First-principles data

Sc16Al15Au (Fm-3m, #225) was studied in r2SCAN, where its density of electronic states g(E) within roughly 0.4 eV on either side of the Fermi level equals 0.512 states/eV per atom.
Ge2Si (Cmcm) was studied in PBE, where its a-axis length equals 3.993 Å, its unit cell dimension b equals 20.70 Å, its lattice parameter c equals 6.574 Å, its crystallographic density Dx equals 4.237 g cm⁻³, its average nearest-neighbor distance equals 2.414 Å and its shortest distance between non-H atoms equals 2.384 Å.
Mg at the P position (4-fold site) in a sheet of PTaC2 (1/8 substitution) was studied in PBE (remark: doubtful), where its workfunction equals 5.58 eV.
A (11-20)-oriented surface of GaAlNP (P3m1, #156) (d_slab = 8.7 Å) was studied in PBEsol, where its average nearest-neighbor distance equals 2.033 Å, its distance between the top and bottom atomic planes of the slab equals 8.242 Å and its minimum distance between any two atoms equals 1.802 Å.
NbWS4 (P-6m2) was studied in optB88-vdW, where its density of electronic states g(E) within roughly 0.4 eV on either side of the Fermi level equals 0.366 states/eV per atom.
TaMoS4 (P-6m2) (under +1% of biaxial strain in the (0001) plane) was studied in PBE, where its density of electronic states g(E) within roughly 0.4 eV on either side of the Fermi level equals 0.333 states/eV per atom.
Within PBE, a (100)-oriented surface of ordered Ga0.2Al0.8As (Imm2, #44) (d_slab = 8.1 Å) is found to have a computed minimum direct energy gap of 1.205 eV.
Within r2SCAN, Pb substituting for In (site 2 of 3) in In3Al2P4As (Cm) (1 in 9) is found to have a computed maximum gap around the Fermi energy of 0.836 eV and a computed E_LUMO − E_HOMO of 0.125 eV.